Computed values

We ran r2SCAN meta-GGA on interstitial Zn in ZrTi5N4 (space group C2/m) and found that its Eb of one added Zn atom is -2.65 eV, its intercalation voltage for one added Zn atom is -1.33 V, its lattice volume expansion due to a single zinc interstitial is 15.0 Å^3 and its change in total magnetic moment of the cell on adding one Zn atom is 0.00 μ_B.
We ran r2SCAN meta-GGA on Zn at an interstitial site (Zn_i) in Pd5Si (space group C2/m, no. 12) (remark: for that concentration alone, with the framework broken) and found that its Eb of one added Zn atom is -0.02 eV.
When Zn at an interstitial site (Zn_i) in Pt3Ge2 (space group Pnma, no. 62) is calculated with r2SCAN meta-GGA (remark: with one Pt atom pushed out of its site, with the framework broken), the Eb of one added Zn atom is -0.63 eV.
We ran r2SCAN meta-GGA on Zn at an interstitial site (Zn_i) in V2GaC (space group P6_3/mmc, no. 194) and found that its Eb of one added Zn atom is -2.38 eV, its intercalation voltage for one added Zn atom is -1.19 V, its lattice volume expansion due to a single zinc interstitial is 13.8 Å^3 and its change in total magnetic moment of the cell on adding one Zn atom is 0.00 μ_B.
We ran r2SCAN meta-GGA on Zn at an interstitial site (Zn_i) in HfAl4C4 (space group P-3m1, no. 164) and found that its Eb of one added Zn atom is -1.76 eV, its intercalation voltage for one added Zn atom is -0.88 V, its lattice volume expansion due to a single zinc interstitial is 8.6 Å^3 and its change in total magnetic moment of the cell on adding one Zn atom is 0.00 μ_B.
When Zn at an interstitial site (Zn_i) in epsilon-Ni3N is calculated with r2SCAN meta-GGA, the Eb of one added Zn atom is -2.57 eV, the intercalation voltage for one added Zn atom is -1.29 V, the lattice volume expansion due to a single zinc interstitial is 19.3 Å^3 and the change in total magnetic moment of the cell on adding one Zn atom is 0.00 μ_B.
When Zn at an interstitial site (Zn_i) in rock-salt CdS (space group Fm-3m, no. 225) is calculated with r2SCAN meta-GGA (remark: sensitive to the k-mesh, may include the filling of a band), the Eb of one added Zn atom is -1.11 eV and the intercalation voltage for one added Zn atom is -0.55 V.
When interstitial Zn in LiTaO2 (space group P63/mmc) is calculated with r2SCAN meta-GGA, the Eb of one added Zn atom is -7.62 eV, the intercalation voltage for one added Zn atom is -3.81 V, the lattice volume expansion due to a single zinc interstitial is 24.2 Å^3 and the change in total magnetic moment of the cell on adding one Zn atom is 0.00 μ_B.
We ran r2SCAN meta-GGA on Zn at an interstitial site (Zn_i) in AgTaO3 (space group R-3c, no. 167) (remark: may include the filling of a band) and found that its Eb of one added Zn atom is -3.07 eV and its intercalation voltage for one added Zn atom is -1.54 V.
We ran r2SCAN meta-GGA on the Zn self-interstitial (Zn_i) in ZnZr8N4 (space group I4/m, no. 87) and found that its Eb of one added Zn atom is -0.85 eV, its intercalation voltage for one added Zn atom is -0.42 V, its lattice volume expansion due to a single zinc interstitial is 18.4 Å^3 and its change in total magnetic moment of the cell on adding one Zn atom is 0.00 μ_B.
We ran r2SCAN meta-GGA on Zn at an interstitial site (Zn_i) in TaGe (space group P2_13, no. 198) and found that its Eb of one added Zn atom is -2.45 eV, its intercalation voltage for one added Zn atom is -1.22 V, its lattice volume expansion due to a single zinc interstitial is 14.6 Å^3 and its change in total magnetic moment of the cell on adding one Zn atom is 0.00 μ_B.
We ran r2SCAN meta-GGA on Zn at an interstitial site (Zn_i) in YSc3O6 (space group Ia-3, no. 206) and found that its Eb of one added Zn atom is -5.55 eV, its intercalation voltage for one added Zn atom is -2.77 V, its lattice volume expansion due to a single zinc interstitial is 12.4 Å^3 and its change in total magnetic moment of the cell on adding one Zn atom is 0.00 μ_B.
We ran r2SCAN meta-GGA on interstitial Zn in Ti8ON3 (space group C2/m) (remark: with the framework broken) and found that its Eb of one added Zn atom is -2.51 eV.
When Zn at an interstitial site (Zn_i) in Hg3BeSe4 (space group I-42m, no. 121) is calculated with r²SCAN+rVV10 (remark: with one Hg atom pushed out of its site, may include the filling of a band, with the framework broken), the Eb of one added Zn atom is -0.82 eV.
We ran DFT-LDA on Zn at an interstitial site (Zn_i) in YCo(CN)6 (space group P6_3/mmc, no. 194) and found that its Eb of one added Zn atom is -1.51 eV, its intercalation voltage for one added Zn atom is -0.75 V, its lattice volume expansion due to a single zinc interstitial is -0.6 Å^3 and its change in total magnetic moment of the cell on adding one Zn atom is 0.00 μ_B.
When Zn at an interstitial site (Zn_i) in HfMoC2 (space group R3m, no. 160) is calculated with r2SCAN meta-GGA, the Eb of one added Zn atom is -5.44 eV, the intercalation voltage for one added Zn atom is -2.72 V, the lattice volume expansion due to a single zinc interstitial is 13.6 Å^3 and the change in total magnetic moment of the cell on adding one Zn atom is 0.00 μ_B.
When interstitial Zn in VMoC (space group P3m1) is calculated with r2SCAN meta-GGA (remark: with one C atom pushed out of its site, with the framework broken), the Eb of one added Zn atom is -4.22 eV.
When Zn at an interstitial site (Zn_i) in Nb3AlC2 (space group P6_3/mmc, no. 194) is calculated with r2SCAN meta-GGA, the Eb of one added Zn atom is -1.12 eV, the intercalation voltage for one added Zn atom is -0.56 V, the lattice volume expansion due to a single zinc interstitial is 8.0 Å^3 and the change in total magnetic moment of the cell on adding one Zn atom is 0.00 μ_B.
We ran r2SCAN meta-GGA on Zn at an interstitial site (Zn_i) in Zr4SiC3 (space group P6_3/mmc, no. 194) and found that its Eb of one added Zn atom is 0.05 eV, its intercalation voltage for one added Zn atom is 0.02 V, its lattice volume expansion due to a single zinc interstitial is 9.8 Å^3 and its change in total magnetic moment of the cell on adding one Zn atom is 0.00 μ_B.
When Zn at an interstitial site (Zn_i) in Sr2Pd6Ge (space group C2/m, no. 12) is calculated with r2SCAN meta-GGA (remark: with the framework broken), the Eb of one added Zn atom is -0.88 eV.
When interstitial Zn in Mg2Cd3In6 (space group P-1) is calculated with r2SCAN meta-GGA, the Eb of one added Zn atom is -0.45 eV, the intercalation voltage for one added Zn atom is -0.22 V, the lattice volume expansion due to a single zinc interstitial is 27.4 Å^3 and the change in total magnetic moment of the cell on adding one Zn atom is 0.00 μ_B.
When Zn at an interstitial site (Zn_i) in Y2PtGe (space group P2_1/m, no. 11) is calculated with r2SCAN meta-GGA, the Eb of one added Zn atom is -1.24 eV, the intercalation voltage for one added Zn atom is -0.62 V, the lattice volume expansion due to a single zinc interstitial is 14.1 Å^3 and the change in total magnetic moment of the cell on adding one Zn atom is 0.00 μ_B.